GaAl3P4 [P-43m], Ir on Al's site, an ordered alloy by DD-RSH-CAM → minimum Ir–P interatomic distance in charge state +2 2.26 angstrom, off-centre displacement of the Ir atom at charge +2 0.01 angstrom, minimum Ir–P interatomic distance in charge state +1 2.27 angstrom, off-centre displacement of the Ir atom at charge +1 0.06 angstrom, minimum Ir–P interatomic distance in charge state 0 2.28 angstrom, off-centre displacement of the Ir atom at charge 0 0.15 angstrom